Simulation summary

We ran PET-MAD-S 1.6 (machine-learned potential) on sphalerite ZnSe (-1.5% uniaxial strain along [111]) and found that its energy relative to the unstrained cell is 1.788 meV/atom and its uniaxial stress, positive in tension is -1.593 GPa.

When SiZr₂TiO₈ [Cmm2, orthorhombic] is calculated with HSE06, the density is 4.956 g/cm³, the mean distance to the nearest neighbour is 1.890 Å, the lattice constant a is 6.490 Å, the lattice constant b is 6.544 Å, the lattice constant c is 6.097 Å and the mean distance from the Si site to its 6 nearest neighbours is 1.823 Å.

We ran r²SCAN on CuAsS₂ [Pnma, orthorhombic] and found that its hole mass (harmonic mean over directions) is 0.963 m_e.

When ZnYPO [R3̄m, rhombohedral] is calculated with PBEsol (remark: without LO-TO splitting), the highest zone-center phonon frequency is 459 cm-1.

We ran LDA on Sc2AgGa [Fm-3m] (remark: doubtful: the average over energy may be far from the value at the Fermi level itself, and can even change the other way) and found that its density of states within about 0.2 eV of the Fermi level is 0.916 states/eV per atom.

When cubic CaSiO₃ perovskite [Pm3̄m, cubic] (+2% uniaxial strain along [001], other dimensions held) is calculated with HSE06, the calculated band gap is 5.53 eV.

We ran PBEsol on ZnLaCa [I4mm, tetragonal] and found that its phonon-limited resistivity at 300 K is 64.6 μΩ cm.

We ran LDA on ordered Cs₀.₅K₀.₅O [C2/c, monoclinic] and found that its mean electronic relative permittivity is 3.064 and its long-wavelength refractive index (mean over directions) is 1.750.

When NaAlS2 [C2] is calculated with HSE06, the calculated band gap is 4.36 eV.

When HgCuZr₂ [P4/mmm, tetragonal] is calculated with HSE06, the volume is 19.2 Å³/atom.

We ran r2SCAN+D4 on RbMg4Sb3 [R-3m] and found that its hole mass (harmonic mean over directions) is 0.311 m_e.

We ran PBEsol on Pt₂SrB₂C [I4/mmm, tetragonal] and found that its volume is 13.2 Å³/atom.